First-principles data

Formula & Space group & Method & Remark & Energy of mixing from SbSeI and SbSI in the Pnma structure [meV/atom] \\
\hline
Sb$_4$Se$_3$SI$_4$ & Pm, monoclinic & LDA & doubtful: it includes the strain energy of another functional's geometry & 1.996 \\